Calculated properties

| crystal | space group | method | remark | net spin moment [Bohr magnetons per atom] |
|---|---|---|---|---|
| Ni6 O24 P7 | P21/m, no. 11 | r2SCAN+U | the magnetic order is undecided | 0.32 |
| 1T-TiSe2 | P-3m1, no. 164 | r2SCAN+rVV10 | - | 0.00 |
| Hf2 Sb1 Sc1 | I-4, no. 82 | r²SCAN | - | 0.00 |
| Ca11Au4In9 | Cmmm | r²SCAN | - | 0.00 |
| Cr1 Na1 O4 Rb1 | P31c, no. 159 | r²SCAN | - | 0.00 |
| Ag1 In1 Mg2 S4 | I-42m, no. 121 | HSE | - | 0.00 |
| Ir1 O9 P3 | P-1, no. 2 | r2SCAN+rVV10 | - | 0.00 |
| Hf2 N1 | Pnnm, no. 58 | r²SCAN | - | 0.00 |
| L12 HfIr3 | - | r²SCAN | - | 0.00 |
| P2 Pt8 Sc1 | C2/m, no. 12 | r²SCAN | - | 0.00 |
| B1 N2 Ti4 | Cmcm, no. 63 | r²SCAN | - | 0.00 |
| Cl2 Sr2 Te1 | P-3m1, no. 164 | r2SCAN+rVV10 | - | 0.00 |
| ordered PtSe0.25S0.75 | I-42m, no. 121 | r²SCAN | - | 0.00 |
| K2MoO4 | C2/m | r²SCAN | - | 0.00 |
| La2MgN2 | I4/mmm | optB86b-vdW | - | 0.00 |
| Al1 Ge1 H1 Sr1 | P3m1, no. 156 | r²SCAN | - | 0.00 |